Relaxed structures from a DFT study of SiH2Cl2 adsorbed on Co/Si-terminated CoSi(100) precovered with 3.4 CH2CHCH2 per nm²

They can include metastable forms and reference structures, such as a clean host or a free molecule. Learned potentials proposed many of the starting structures, and made any amorphous part.

A slab (C12Cl2Co48H22Si49), relaxed in rev-vdW-DF2 with the first 48 atoms held:
133
Lattice="12.4992 0 0 -3.1248 9.3744 0 0 0 25" pbc="T T F"
Co 0 2.219 6
Co 6.25 2.219 6
Co 3.125 5.344 6
Co 9.374 5.344 6
Co 0 8.469 6
Co 6.25 8.469 6
Si 0.983 0 6.055
Si 7.232 0 6.055
Si 4.107 3.125 6.055
Si 10.357 3.125 6.055
Si 0.983 6.25 6.055
Si 7.232 6.25 6.055
Si 4.687 0.58 6.874
Si 10.937 0.58 6.874
Co 2.468 1.562 6.929
Co 8.718 1.562 6.929
Si 1.562 3.704 6.874
Si 7.812 3.704 6.874
Co -0.657 4.687 6.929
Co 5.593 4.687 6.929
Si -1.562 6.829 6.874
Si 4.687 6.829 6.874
Co 2.468 7.812 6.929
Co 8.718 7.812 6.929
Co 4.687 2.468 8.21
Co 10.937 2.468 8.21
Co 1.562 5.593 8.21
Co 7.812 5.593 8.21
Co -1.562 8.718 8.21
Co 4.687 8.718 8.21
Si 0.58 1.562 8.264
Si 6.829 1.562 8.264
Si 3.704 4.687 8.264
Si 9.954 4.687 8.264
Si 0.58 7.812 8.264
Si 6.829 7.812 8.264
Co 5.344 0 9.139
Co 11.594 0 9.139
Si 3.125 0.983 9.084
Si 9.374 0.983 9.084
Co 2.219 3.125 9.139
Co 8.469 3.125 9.139
Si 0 4.107 9.084
Si 6.25 4.107 9.084
Co -0.906 6.25 9.139
Co 5.344 6.25 9.139
Si 3.125 7.232 9.084
Si 9.374 7.232 9.084
Co 0.029 2.222 10.416
Co 6.266 2.23 10.414
Co 3.15 5.355 10.417
Co 9.381 5.356 10.4
Co 0.022 8.489 10.418
Co 6.267 8.481 10.408
Si 0.988 0.015 10.489
Si 4.106 3.118 10.502
Si 10.366 3.101 10.472
Si 0.998 6.263 10.478
Si 7.22 6.251 10.486
Si 4.105 9.368 10.496
Si 10.95 0.537 11.345
Si 4.711 0.551 11.322
Co 8.726 1.532 11.345
Si 1.587 3.69 11.3
Si 7.824 3.675 11.301
Co -0.663 4.697 11.303
Si -1.548 6.82 11.285
Si 4.716 6.789 11.326
Co 8.705 7.809 11.325
Co 2.46 1.537 11.408
Co 5.603 4.641 11.391
Co 2.481 7.782 11.381
Co 4.709 2.429 12.569
Co 10.975 2.421 12.563
Co 1.594 5.589 12.554
Co 7.843 5.584 12.562
Co -1.525 8.662 12.562
Co 4.72 8.681 12.562
Si 9.978 4.668 12.694
Si 0.596 7.772 12.836
Si 0.591 1.493 12.863
Si 6.865 1.535 12.876
Si 3.719 4.652 12.863
Si 6.835 7.799 12.861
Co 8.578 3.09 13.396
Si 0.06 4.014 13.387
Si 9.425 7.137 13.422
Co 2.164 3.098 13.501
Co 5.427 6.12 13.487
Co 2.259 9.279 13.48
Si 3.253 0.877 13.604
Si 9.375 0.927 13.597
Si 6.413 3.923 13.587
Co -0.906 6.105 13.59
Si 3.284 7.097 13.616
Co 8.53 9.214 13.573
H -0.425 6.732 14.897
C 2.644 0.967 15.434
C 1.891 2.258 15.42
C 5.964 3.945 15.45
C 1.982 8.478 15.415
C 5.794 0.326 15.462
C 9.372 0.43 15.452
C 11.855 0.526 15.521
C 2.554 3.483 15.494
C 5.262 5.256 15.467
Si -1.688 5.495 15.537
C 5.996 6.438 15.465
C 2.692 7.165 15.45
C 7.577 9.126 15.511
H 11.714 1.606 15.576
Cl 9.311 3.798 15.592
H 7.08 6.35 15.559
H 5.418 9.117 15.636
H 2.03 0.09 15.67
H 6.865 0.339 15.653
H 0.841 2.258 15.692
H 5.34 3.092 15.728
H 3.621 3.469 15.678
H 2.01 6.34 15.693
H 0.919 8.455 15.661
H 5.279 1.225 15.789
H 2.012 4.359 15.847
H 4.215 5.29 15.76
H 5.546 7.345 15.858
H 7.642 8.102 15.87
H 0.262 0.119 15.961
H 9.302 1.276 16.149
H 6.869 3.944 16.073
H 3.469 1.008 16.158
H 3.526 7.17 16.168
H 9.97 6.445 16.337
Cl -0.398 4.717 17.016

A slab (C12Cl2Co48H22Si49), relaxed in rev-vdW-DF2 with the first 48 atoms held:
133
Lattice="12.4992 0 0 -3.1248 9.3744 0 0 0 25" pbc="T T F"
Co 0 2.219 6
Co 6.25 2.219 6
Co 3.125 5.344 6
Co 9.374 5.344 6
Co 0 8.469 6
Co 6.25 8.469 6
Si 0.983 0 6.055
Si 7.232 0 6.055
Si 4.107 3.125 6.055
Si 10.357 3.125 6.055
Si 0.983 6.25 6.055
Si 7.232 6.25 6.055
Si 4.687 0.58 6.874
Si 10.937 0.58 6.874
Co 2.468 1.562 6.929
Co 8.718 1.562 6.929
Si 1.562 3.704 6.874
Si 7.812 3.704 6.874
Co -0.657 4.687 6.929
Co 5.593 4.687 6.929
Si -1.562 6.829 6.874
Si 4.687 6.829 6.874
Co 2.468 7.812 6.929
Co 8.718 7.812 6.929
Co 4.687 2.468 8.21
Co 10.937 2.468 8.21
Co 1.562 5.593 8.21
Co 7.812 5.593 8.21
Co -1.562 8.718 8.21
Co 4.687 8.718 8.21
Si 0.58 1.562 8.264
Si 6.829 1.562 8.264
Si 3.704 4.687 8.264
Si 9.954 4.687 8.264
Si 0.58 7.812 8.264
Si 6.829 7.812 8.264
Co 5.344 0 9.139
Co 11.594 0 9.139
Si 3.125 0.983 9.084
Si 9.374 0.983 9.084
Co 2.219 3.125 9.139
Co 8.469 3.125 9.139
Si 0 4.107 9.084
Si 6.25 4.107 9.084
Co -0.906 6.25 9.139
Co 5.344 6.25 9.139
Si 3.125 7.232 9.084
Si 9.374 7.232 9.084
Co 0.036 2.217 10.415
Co 6.263 2.235 10.417
Co 3.148 5.353 10.417
Co 9.383 5.355 10.409
Co 0.02 8.482 10.416
Co 6.258 8.463 10.412
Si 0.994 0.012 10.491
Si 4.109 3.12 10.511
Si 10.373 3.12 10.455
Si 7.224 6.242 10.493
Si 0.997 6.269 10.477
Si 4.097 9.371 10.497
Si 4.705 0.558 11.324
Si 10.949 0.56 11.285
Co 8.727 1.548 11.303
Si 1.59 3.696 11.293
Si 7.821 3.669 11.315
Co -0.668 4.71 11.309
Si -1.55 6.825 11.281
Si 4.699 6.795 11.32
Co 2.464 1.537 11.414
Co 5.605 4.649 11.407
Co 2.475 7.791 11.386
Co 8.69 7.831 11.368
Co 10.997 2.423 12.541
Co 4.708 2.435 12.588
Co 1.582 5.594 12.552
Co 7.841 5.559 12.584
Co -1.556 8.653 12.572
Co 4.715 8.699 12.584
Si 9.969 4.632 12.699
Si 0.595 1.504 12.845
Si 6.817 7.744 12.788
Si 0.571 7.769 12.849
Si 6.852 1.542 12.909
Si 3.717 4.657 12.858
Si 9.395 0.891 13.413
Co 8.596 3.017 13.449
Si 0.069 4.02 13.377
Si 9.412 7.103 13.432
Co 2.168 3.108 13.492
Co 5.387 6.157 13.492
Co 2.249 9.283 13.487
Si 3.243 0.869 13.612
Si 6.411 3.939 13.624
Co -0.942 6.091 13.634
Si 3.244 7.097 13.612
Co 8.43 9.269 13.684
H -0.451 6.688 14.959
C 10.347 0.388 15.412
C 2.611 0.979 15.437
C 1.89 2.288 15.399
C 2.598 7.139 15.432
C 9.118 8.187 15.417
C 1.982 8.5 15.423
C 5.882 0.296 15.461
C 2.613 3.481 15.469
C 6.027 4.108 15.499
C 5.224 5.361 15.464
C 5.827 6.621 15.465
C 11.746 0.147 15.602
H 6.964 0.226 15.611
H 3.681 3.399 15.644
Cl 9.311 3.636 15.588
Si -1.592 5.285 15.565
H 1.841 6.36 15.59
H 6.901 6.667 15.632
H 1.973 0.131 15.71
H 10.015 1.382 15.729
H 0.834 2.334 15.658
H 4.171 5.296 15.72
H -2.33 8.046 15.67
H 0.932 8.55 15.712
H 6.532 8.955 15.662
H 5.44 1.23 15.81
H 2.128 4.387 15.825
H 8.489 7.374 15.794
H 5.259 7.49 15.797
H 5.497 3.244 15.92
H -0.11 0.931 15.99
H 6.972 4.238 16.044
H 3.444 1.022 16.155
H 3.372 7.045 16.207
H 10.137 6.1 16.543
Cl -0.268 4.38 16.94

A slab (C12Cl2Co48H22Si49), relaxed in rev-vdW-DF2 with the first 48 atoms held:
133
Lattice="12.4992 0 0 -3.1248 9.3744 0 0 0 25" pbc="T T F"
Co 0 2.219 6
Co 6.25 2.219 6
Co 3.125 5.344 6
Co 9.374 5.344 6
Co 0 8.469 6
Co 6.25 8.469 6
Si 0.983 0 6.055
Si 7.232 0 6.055
Si 4.107 3.125 6.055
Si 10.357 3.125 6.055
Si 0.983 6.25 6.055
Si 7.232 6.25 6.055
Si 4.687 0.58 6.874
Si 10.937 0.58 6.874
Co 2.468 1.562 6.929
Co 8.718 1.562 6.929
Si 1.562 3.704 6.874
Si 7.812 3.704 6.874
Co -0.657 4.687 6.929
Co 5.593 4.687 6.929
Si -1.562 6.829 6.874
Si 4.687 6.829 6.874
Co 2.468 7.812 6.929
Co 8.718 7.812 6.929
Co 4.687 2.468 8.21
Co 10.937 2.468 8.21
Co 1.562 5.593 8.21
Co 7.812 5.593 8.21
Co -1.562 8.718 8.21
Co 4.687 8.718 8.21
Si 0.58 1.562 8.264
Si 6.829 1.562 8.264
Si 3.704 4.687 8.264
Si 9.954 4.687 8.264
Si 0.58 7.812 8.264
Si 6.829 7.812 8.264
Co 5.344 0 9.139
Co 11.594 0 9.139
Si 3.125 0.983 9.084
Si 9.374 0.983 9.084
Co 2.219 3.125 9.139
Co 8.469 3.125 9.139
Si 0 4.107 9.084
Si 6.25 4.107 9.084
Co -0.906 6.25 9.139
Co 5.344 6.25 9.139
Si 3.125 7.232 9.084
Si 9.374 7.232 9.084
Co 0.018 2.22 10.422
Co 6.268 2.236 10.418
Co 3.151 5.349 10.418
Co 9.376 5.357 10.418
Co 0.012 8.48 10.413
Co 6.282 8.483 10.42
Si 7.24 0.018 10.468
Si 4.12 3.118 10.491
Si 10.343 3.114 10.483
Si 7.231 6.245 10.513
Si 0.99 6.269 10.461
Si -2.142 9.358 10.507
Si 4.682 0.548 11.332
Si 10.967 0.536 11.319
Si 1.604 3.699 11.269
Si 7.817 3.692 11.326
Co -0.68 4.69 11.301
Si -1.542 6.788 11.305
Si 4.713 6.821 11.296
Co 2.457 7.829 11.301
Co 2.461 1.534 11.359
Co 8.715 1.542 11.384
Co 5.596 4.672 11.396
Co 8.737 7.766 11.401
Co 1.606 5.629 12.544
Co 4.737 8.727 12.535
Co 4.684 2.4 12.576
Co 10.929 2.419 12.568
Co 7.822 5.577 12.612
Co -1.521 8.603 12.592
Si 0.609 1.469 12.832
Si 6.825 1.526 12.824
Si 3.721 4.649 12.788
Si 9.954 4.647 12.869
Si 0.603 7.789 12.865
Si 6.844 7.777 12.853
Si 0.056 3.888 13.257
Co 2.176 3.094 13.425
Si 3.208 7.19 13.388
Co 8.454 3.063 13.487
Co 5.271 6.24 13.547
Co 8.542 9.267 13.483
Si 9.5 0.845 13.598
Si 3.121 0.93 13.629
Si 6.296 3.975 13.62
Co -0.729 5.988 13.614
Co 2.269 9.244 13.569
Si 9.519 7.055 13.654
H -1.195 6.369 14.991
C 12.188 0.429 15.426
C 8.999 0.964 15.449
C 8.2 2.22 15.405
C 3.27 0.561 15.513
C 4.764 0.596 15.477
C 8.815 3.48 15.472
H 4.633 3.817 15.53
C 5.678 4.149 15.455
C 5.777 5.636 15.471
C 4.678 6.5 15.55
C 9.147 7.29 15.534
C 8.387 8.575 15.485
H 0.771 0.432 15.562
H 5.204 1.589 15.578
H 7.14 2.128 15.635
Si -0.011 5.176 15.568
C 2.47 8.853 15.609
H 11.699 1.364 15.704
H 9.888 3.53 15.666
Cl 1.88 3.862 15.675
H 6.766 6.053 15.67
H 8.421 0.097 15.789
H 8.254 4.349 15.813
H 3.7 6.083 15.815
H 7.337 8.541 15.778
H -0.237 8.932 15.751
H 4.849 7.527 15.867
H 2.041 7.908 15.941
H 3.509 9.021 15.884
H 8.593 6.458 15.988
H 9.871 1.082 16.104
H -2.405 7.411 16.083
H 2.832 1.316 16.182
H 6.27 3.674 16.25
H -0.855 4.178 16.285
Cl 0.496 6.435 17.184

A slab (C12Cl2Co48H22Si49), relaxed in rev-vdW-DF2 with the first 48 atoms held:
133
Lattice="12.4992 0 0 -3.1248 9.3744 0 0 0 25" pbc="T T F"
Co 0 2.219 6
Co 6.25 2.219 6
Co 3.125 5.344 6
Co 9.374 5.344 6
Co 0 8.469 6
Co 6.25 8.469 6
Si 0.983 0 6.055
Si 7.232 0 6.055
Si 4.107 3.125 6.055
Si 10.357 3.125 6.055
Si 0.983 6.25 6.055
Si 7.232 6.25 6.055
Si 4.687 0.58 6.874
Si 10.937 0.58 6.874
Co 2.468 1.562 6.929
Co 8.718 1.562 6.929
Si 1.562 3.704 6.874
Si 7.812 3.704 6.874
Co -0.657 4.687 6.929
Co 5.593 4.687 6.929
Si -1.562 6.829 6.874
Si 4.687 6.829 6.874
Co 2.468 7.812 6.929
Co 8.718 7.812 6.929
Co 4.687 2.468 8.21
Co 10.937 2.468 8.21
Co 1.562 5.593 8.21
Co 7.812 5.593 8.21
Co -1.562 8.718 8.21
Co 4.687 8.718 8.21
Si 0.58 1.562 8.264
Si 6.829 1.562 8.264
Si 3.704 4.687 8.264
Si 9.954 4.687 8.264
Si 0.58 7.812 8.264
Si 6.829 7.812 8.264
Co 5.344 0 9.139
Co 11.594 0 9.139
Si 3.125 0.983 9.084
Si 9.374 0.983 9.084
Co 2.219 3.125 9.139
Co 8.469 3.125 9.139
Si 0 4.107 9.084
Si 6.25 4.107 9.084
Co -0.906 6.25 9.139
Co 5.344 6.25 9.139
Si 3.125 7.232 9.084
Si 9.374 7.232 9.084
Co 0.029 2.216 10.421
Co 6.256 2.221 10.425
Co 3.156 5.346 10.426
Co 9.376 5.348 10.397
Co 0.017 8.495 10.425
Co 6.271 8.473 10.411
Si 0.989 0.019 10.492
Si 7.238 0.012 10.481
Si 4.104 3.113 10.523
Si 10.366 3.099 10.471
Si 7.224 6.245 10.482
Si 0.998 6.267 10.471
Si 10.952 0.534 11.348
Si 4.696 0.554 11.333
Co 8.731 1.543 11.336
Si 1.582 3.702 11.294
Si 7.808 3.68 11.299
Co -0.663 4.702 11.297
Si -1.545 6.822 11.275
Si 4.737 6.804 11.296
Co 2.451 7.836 11.344
Co 8.722 7.806 11.314
Co 2.457 1.545 11.423
Co 5.593 4.645 11.412
Co 4.691 2.363 12.62
Co 10.966 2.414 12.572
Co 1.593 5.621 12.568
Co 7.814 5.59 12.566
Co -1.515 8.663 12.577
Co 4.735 8.72 12.554
Si 9.961 4.652 12.68
Si 6.829 7.799 12.82
Si 0.567 1.476 12.865
Si 6.852 1.505 12.865
Si 3.729 4.618 12.87
Si 0.588 7.772 12.873
Si 3.271 7.1 13.344
Co 8.541 3.098 13.39
Si 0.032 4.012 13.369
Si 9.434 7.095 13.386
Co 2.136 3.124 13.492
Co 5.348 6.181 13.543
Si 9.388 0.958 13.608
Si 6.367 3.918 13.598
Co -0.929 6.096 13.589
Co 8.546 9.143 13.586
Si 3.17 0.887 13.656
Co 2.301 9.169 13.743
H -0.483 6.704 14.912
C 1.801 2.385 15.417
C 7.508 8.92 15.45
C 9.483 0.5 15.472
C 5.943 0.949 15.462
C 2.557 1.094 15.496
H 6.905 1.458 15.535
C 2.429 3.637 15.469
C 6.069 4.086 15.489
Si -1.733 5.499 15.533
C 6.127 5.569 15.457
H 7.135 5.987 15.521
C 1.615 8.168 15.515
H 5.084 1.586 15.639
H 0.733 2.367 15.639
Cl 9.273 3.813 15.589
C 5.029 6.416 15.61
H 1.7 7.084 15.628
H 7.294 7.862 15.597
C 8.821 9.36 15.625
H 3.487 3.69 15.705
C 2.784 8.942 15.708
H 1.919 0.253 15.789
H 5.094 3.714 15.809
H 1.85 4.517 15.751
H 0.629 8.55 15.765
H 8.557 0.061 15.86
H 12.095 1.026 15.912
H 5.229 7.449 15.883
H 3.722 8.427 15.896
H 4.078 6.008 15.964
H 9.58 8.654 15.964
H 9.722 1.395 16.063
H 6.851 3.637 16.111
H 3.38 1.162 16.222
H 9.899 6.454 16.296
Cl -0.483 4.768 17.067

A slab (C12Cl2Co48H22Si49), relaxed in rev-vdW-DF2 with the first 48 atoms held:
133
Lattice="12.4992 0 0 -3.1248 9.3744 0 0 0 25" pbc="T T F"
Co 0 2.219 6
Co 6.25 2.219 6
Co 3.125 5.344 6
Co 9.374 5.344 6
Co 0 8.469 6
Co 6.25 8.469 6
Si 0.983 0 6.055
Si 7.232 0 6.055
Si 4.107 3.125 6.055
Si 10.357 3.125 6.055
Si 0.983 6.25 6.055
Si 7.232 6.25 6.055
Si 4.687 0.58 6.874
Si 10.937 0.58 6.874
Co 2.468 1.562 6.929
Co 8.718 1.562 6.929
Si 1.562 3.704 6.874
Si 7.812 3.704 6.874
Co -0.657 4.687 6.929
Co 5.593 4.687 6.929
Si -1.562 6.829 6.874
Si 4.687 6.829 6.874
Co 2.468 7.812 6.929
Co 8.718 7.812 6.929
Co 4.687 2.468 8.21
Co 10.937 2.468 8.21
Co 1.562 5.593 8.21
Co 7.812 5.593 8.21
Co -1.562 8.718 8.21
Co 4.687 8.718 8.21
Si 0.58 1.562 8.264
Si 6.829 1.562 8.264
Si 3.704 4.687 8.264
Si 9.954 4.687 8.264
Si 0.58 7.812 8.264
Si 6.829 7.812 8.264
Co 5.344 0 9.139
Co 11.594 0 9.139
Si 3.125 0.983 9.084
Si 9.374 0.983 9.084
Co 2.219 3.125 9.139
Co 8.469 3.125 9.139
Si 0 4.107 9.084
Si 6.25 4.107 9.084
Co -0.906 6.25 9.139
Co 5.344 6.25 9.139
Si 3.125 7.232 9.084
Si 9.374 7.232 9.084
Co 0.021 2.242 10.418
Co 6.27 2.243 10.418
Co 3.143 5.347 10.417
Co 9.393 5.348 10.417
Co 0.012 8.467 10.416
Co 6.262 8.468 10.417
Si 4.112 3.146 10.489
Si 10.361 3.146 10.488
Si 0.981 6.23 10.501
Si 7.23 6.232 10.501
Si -2.142 9.366 10.482
Si 4.107 9.367 10.482
Si 4.7 0.575 11.264
Si 10.949 0.575 11.265
Co 2.476 1.553 11.312
Co 8.724 1.556 11.31
Si 1.585 3.669 11.348
Si 7.832 3.672 11.346
Si -1.554 6.802 11.34
Si 4.694 6.803 11.341
Co 2.472 7.761 11.323
Co 8.721 7.764 11.323
Co -0.653 4.677 11.372
Co 5.594 4.68 11.374
Co 4.755 2.491 12.568
Co 11.005 2.49 12.566
Co 1.594 5.532 12.6
Co 7.842 5.536 12.6
Co -1.558 8.713 12.572
Co 4.691 8.715 12.572
Si 0.61 1.557 12.82
Si 6.861 1.561 12.822
Si 0.588 7.765 12.82
Si 6.837 7.765 12.82
Si 3.719 4.667 12.873
Si 9.97 4.671 12.867
Co 2.197 9.347 13.316
Co 8.441 9.348 13.323
Si 3.236 0.876 13.405
Si 9.48 0.882 13.401
Co -0.851 6.158 13.52
Co 5.39 6.166 13.524
Co 2.308 2.956 13.571
Co 8.556 2.967 13.565
Si 3.146 7.2 13.568
Si 9.399 7.202 13.565
Si 0.055 4.036 13.673
Si 6.3 4.042 13.672
C 2.495 2.226 15.541
C 8.762 2.274 15.537
C 1.745 3.421 15.499
C 0.243 3.468 15.518
C 6.495 3.488 15.521
C 7.997 3.457 15.49
C -1.717 6.202 15.487
C 4.509 6.225 15.496
C -0.424 6.741 15.47
C 5.799 6.769 15.47
C 3.27 7.07 15.49
C 9.552 7.059 15.482
H -0.19 2.461 15.622
H 6.071 2.478 15.636
H -0.296 7.821 15.581
H 5.912 7.854 15.555
H 8.496 4.401 15.732
H 1.971 1.294 15.78
H 8.256 1.338 15.796
H 2.253 4.355 15.757
H 4.382 5.177 15.78
H 10.645 5.155 15.768
H 0.415 6.14 15.819
H 6.647 6.183 15.825
H 3.536 2.267 15.874
H 9.806 2.336 15.856
H 3.429 8.06 15.945
H 9.744 8.051 15.919
H 2.41 6.585 15.967
H 8.691 6.591 15.975
H -0.161 4.124 16.305
H 6.09 4.151 16.3
H 7.624 9.351 16.29
Si 7.763 9.156 17.759
H 7.862 7.736 18.169
Cl 0.097 0.764 18.358
Cl 9.244 0.598 18.689

A slab (C12Cl2Co48H22Si49), relaxed in rev-vdW-DF2 with the first 48 atoms held:
133
Lattice="12.4992 0 0 -3.1248 9.3744 0 0 0 27.5" pbc="T T F"
Co 0 2.219 6
Co 6.25 2.219 6
Co 3.125 5.344 6
Co 9.374 5.344 6
Co 0 8.469 6
Co 6.25 8.469 6
Si 0.983 0 6.055
Si 7.232 0 6.055
Si 4.107 3.125 6.055
Si 10.357 3.125 6.055
Si 0.983 6.25 6.055
Si 7.232 6.25 6.055
Si 4.687 0.58 6.874
Si 10.937 0.58 6.874
Co 2.468 1.562 6.929
Co 8.718 1.562 6.929
Si 1.562 3.704 6.874
Si 7.812 3.704 6.874
Co -0.657 4.687 6.929
Co 5.593 4.687 6.929
Si -1.562 6.829 6.874
Si 4.687 6.829 6.874
Co 2.468 7.812 6.929
Co 8.718 7.812 6.929
Co 4.687 2.468 8.21
Co 10.937 2.468 8.21
Co 1.562 5.593 8.21
Co 7.812 5.593 8.21
Co -1.562 8.718 8.21
Co 4.687 8.718 8.21
Si 0.58 1.562 8.264
Si 6.829 1.562 8.264
Si 3.704 4.687 8.264
Si 9.954 4.687 8.264
Si 0.58 7.812 8.264
Si 6.829 7.812 8.264
Co 5.344 0 9.138
Co 11.594 0 9.138
Si 3.125 0.983 9.084
Si 9.374 0.983 9.084
Co 2.219 3.125 9.138
Co 8.469 3.125 9.138
Si 0 4.107 9.084
Si 6.25 4.107 9.084
Co -0.906 6.25 9.138
Co 5.344 6.25 9.138
Si 3.125 7.232 9.084
Si 9.374 7.232 9.084
Co 0.022 2.243 10.419
Co 6.271 2.243 10.42
Co 3.143 5.347 10.418
Co 9.392 5.347 10.417
Co 0.013 8.468 10.416
Co 6.262 8.468 10.417
Si 4.112 3.147 10.49
Si 10.361 3.146 10.489
Si 0.981 6.23 10.502
Si 7.23 6.23 10.502
Si -2.142 9.368 10.481
Si 4.107 9.367 10.482
Si 4.701 0.575 11.265
Si 10.95 0.575 11.264
Co 2.477 1.554 11.313
Co 8.726 1.554 11.313
Si 7.834 3.67 11.35
Si -1.555 6.803 11.337
Si 4.694 6.803 11.341
Co 2.472 7.762 11.322
Co 8.721 7.762 11.321
Si 1.585 3.67 11.35
Co -0.653 4.679 11.372
Co 5.595 4.68 11.375
Co 4.755 2.492 12.569
Co 11.005 2.492 12.567
Co 1.593 5.533 12.602
Co 7.843 5.533 12.601
Co -1.557 8.715 12.569
Co 4.692 8.715 12.571
Si 0.61 1.561 12.818
Si 6.86 1.562 12.82
Si 0.587 7.766 12.818
Si 6.836 7.765 12.819
Si 3.719 4.668 12.873
Si 9.968 4.668 12.869
Co 2.197 9.346 13.316
Co 8.447 9.346 13.315
Si 3.237 0.877 13.405
Si 9.487 0.877 13.404
Co -0.858 6.164 13.515
Co 5.391 6.165 13.525
Co 2.305 2.958 13.576
Co 8.557 2.959 13.575
Si 3.148 7.2 13.568
Si 9.399 7.199 13.562
Si 0.051 4.042 13.674
Si 6.302 4.042 13.675
C 2.484 2.228 15.547
C 8.748 2.24 15.547
C 1.74 3.426 15.503
C 7.999 3.435 15.501
C 0.238 3.481 15.523
C 6.496 3.483 15.524
C -1.733 6.231 15.481
C 4.516 6.232 15.498
C -0.438 6.766 15.457
C 5.81 6.768 15.472
C 3.277 7.078 15.491
C 9.528 7.078 15.483
H -0.203 2.478 15.635
H 6.059 2.478 15.636
H -0.307 7.846 15.562
H 5.941 7.849 15.572
H 1.955 1.296 15.781
H 8.224 1.307 15.785
H 2.253 4.36 15.756
H 8.508 4.371 15.753
H 4.383 5.183 15.776
H 10.633 5.184 15.762
H 0.398 6.166 15.815
H 6.649 6.167 15.823
H 3.525 2.262 15.88
H 9.79 2.28 15.876
H 3.437 8.071 15.938
H 9.691 8.071 15.929
H 2.417 6.596 15.972
H 8.669 6.593 15.963
H -0.162 4.151 16.3
H 6.095 4.15 16.302
Cl -1.233 8.485 18.604
Cl 10.093 5.32 18.843
H 8.504 7.729 19.001
Si 9.84 7.27 19.451
H 10.009 7.317 20.922

A slab (C12Cl2Co48H22Si49), relaxed in rev-vdW-DF2 with the first 48 atoms held:
133
Lattice="12.4992 0 0 -3.1248 9.3744 0 0 0 27.5" pbc="T T F"
Co 0 2.219 6
Co 6.25 2.219 6
Co 3.125 5.344 6
Co 9.374 5.344 6
Co 0 8.469 6
Co 6.25 8.469 6
Si 0.983 0 6.055
Si 7.232 0 6.055
Si 4.107 3.125 6.055
Si 10.357 3.125 6.055
Si 0.983 6.25 6.055
Si 7.232 6.25 6.055
Si 4.687 0.58 6.874
Si 10.937 0.58 6.874
Co 2.468 1.562 6.929
Co 8.718 1.562 6.929
Si 1.562 3.704 6.874
Si 7.812 3.704 6.874
Co -0.657 4.687 6.929
Co 5.593 4.687 6.929
Si -1.562 6.829 6.874
Si 4.687 6.829 6.874
Co 2.468 7.812 6.929
Co 8.718 7.812 6.929
Co 4.687 2.468 8.21
Co 10.937 2.468 8.21
Co 1.562 5.593 8.21
Co 7.812 5.593 8.21
Co -1.562 8.718 8.21
Co 4.687 8.718 8.21
Si 0.58 1.562 8.264
Si 6.829 1.562 8.264
Si 3.704 4.687 8.264
Si 9.954 4.687 8.264
Si 0.58 7.812 8.264
Si 6.829 7.812 8.264
Co 5.344 0 9.138
Co 11.594 0 9.138
Si 3.125 0.983 9.084
Si 9.374 0.983 9.084
Co 2.219 3.125 9.138
Co 8.469 3.125 9.138
Si 0 4.107 9.084
Si 6.25 4.107 9.084
Co -0.906 6.25 9.138
Co 5.344 6.25 9.138
Si 3.125 7.232 9.084
Si 9.374 7.232 9.084
Co 0.02 2.243 10.42
Co 6.269 2.243 10.421
Co 3.142 5.349 10.421
Co 9.391 5.349 10.421
Co 0.01 8.469 10.419
Co 6.26 8.469 10.419
Si 4.111 3.148 10.491
Si 10.36 3.148 10.491
Si 0.98 6.232 10.503
Si 7.23 6.232 10.503
Si -2.143 9.368 10.481
Si 4.106 9.368 10.481
Si 4.699 0.576 11.268
Si 10.948 0.576 11.267
Co 2.474 1.555 11.31
Co 8.723 1.556 11.311
Si 1.582 3.672 11.349
Si 7.831 3.672 11.35
Si -1.558 6.807 11.342
Si 4.692 6.807 11.342
Co 2.469 7.765 11.321
Co 8.718 7.765 11.322
Co -0.656 4.686 11.372
Co 5.593 4.686 11.372
Co 4.749 2.494 12.568
Co 10.997 2.493 12.567
Co 1.589 5.533 12.604
Co 7.838 5.533 12.605
Co -1.562 8.718 12.571
Co 4.688 8.718 12.571
Si 0.602 1.564 12.815
Si 6.852 1.565 12.817
Si 0.583 7.77 12.82
Si 6.833 7.769 12.821
Si 3.716 4.673 12.873
Si 9.966 4.673 12.872
Co 2.195 9.347 13.321
Co 8.444 9.347 13.32
Si 3.234 0.879 13.407
Si 9.483 0.879 13.407
Co -0.862 6.17 13.527
Co 5.386 6.169 13.528
Co 2.299 2.962 13.566
Co 8.548 2.963 13.568
Si 3.144 7.201 13.571
Si 9.394 7.201 13.574
Si 0.04 4.044 13.675
Si 6.29 4.044 13.678
C 2.485 2.241 15.541
C 8.735 2.239 15.541
C 1.738 3.437 15.488
C 7.989 3.436 15.496
C 0.234 3.484 15.517
C 6.485 3.485 15.522
C -1.737 6.232 15.498
C 4.506 6.231 15.501
C -0.442 6.765 15.485
C 5.8 6.766 15.487
C 3.27 7.084 15.49
C 9.522 7.08 15.494
H -0.201 2.479 15.63
H 6.049 2.48 15.635
H -0.31 7.847 15.583
H 5.932 7.847 15.586
H 2.248 4.372 15.739
H 1.962 1.309 15.78
H 8.209 1.307 15.778
H 8.501 4.369 15.751
H 4.368 5.182 15.779
H 10.627 5.183 15.776
H 0.394 6.163 15.838
H 6.636 6.164 15.842
H 3.525 2.282 15.876
H 9.775 2.277 15.873
H 3.434 8.078 15.934
H 9.686 8.072 15.941
H 2.411 6.604 15.974
H 8.664 6.6 15.979
H -0.163 4.148 16.299
H 6.086 4.149 16.304
Cl 1.775 5.162 18.648
H 2.435 7.974 18.556
Si 2.038 6.979 19.579
H 0.781 7.333 20.276
Cl 3.542 6.825 20.969
